Computed values

| formula | symmetry | system | theory | result |
|---|---|---|---|---|
| Ag1 La2 Sr1 | P4mm | neutral Va_La center (next to 4 Ag, 8 La and 1 Sr), 32-atom simulation cell | MGGAC | electronic density of states near the Fermi level (within about 0.4 eV) 1.142 states/eV per atom |
| Au3Cu7 | P-1 | neutral Cu-on-Au antisite (next to 2 Au and 10 Cu), 30-atom cell | HLE17 | electronic density of states near the Fermi level (within about 0.4 eV) 0.242 states/eV per atom |
| B2 Nb3 Ru5 | P4/mbm | Cl_B center, 1-in-8 replacement | optPBE-vdW | electronic density of states near the Fermi level (within about 0.4 eV) 0.468 states/eV per atom |
| Fe2 Pt9 V1 | P4/mmm | - | SOGGA11 | electronic density of states near the Fermi level (within about 0.4 eV) 1.168 states/eV per atom; spin polarization around the Fermi energy -21.95 %; maximum local spin moment 3.301 μ_B |
| Hg1 Pb3 Sn2 Te6 | Pm | - | PBEsol | electronic density of states near the Fermi level (within about 0.4 eV) 0.247 states/eV per atom |
| Ag2 Al4 Ir1 Ni1 | Fmm2 | - | HSE06 | electronic density of states near the Fermi level (within about 0.4 eV) 0.204 states/eV per atom |
| Cu2 Eu3 P4 Zn2 | P3̄m1 | - | HSE06 | electronic density of states near the Fermi level (within about 0.4 eV) 0.072 states/eV per atom; spin polarization around the Fermi energy 88.56 %; maximum local spin moment 6.928 μ_B |
| P1 Pu2 Sb1 | P4/mmm | - | r2SCAN | electronic density of states near the Fermi level (within about 0.4 eV) 1.202 states/eV per atom; spin polarization around the Fermi energy 96.61 %; maximum local spin moment 5.020 μ_B; energy relative to the composition-weighted average of PuSb and PuP in their Fm3̄m forms 96.81 meV per atom |
| Mo1 Se4 V1 | Pmma | - | r2SCAN | electronic density of states near the Fermi level (within about 0.4 eV) 0.558 states/eV per atom |
| Ag1 In1 Y4 | P4/mmm | Pt_Ag center, 1-in-4 replacement | LDA | electronic density of states near the Fermi level (within about 0.4 eV) 1.217 states/eV per atom |
| Ag1 Au1 Hf1 | I4mm | neutral Va_Hf center, 27-atom simulation cell | r2SCAN+rVV10 | electronic density of states near the Fermi level (within about 0.4 eV) 0.360 states/eV per atom |
| FrCrN2 | Fd-3m | - | rMS-RPBEl | electronic density of states near the Fermi level (within about 0.4 eV) 0.402 states/eV per atom |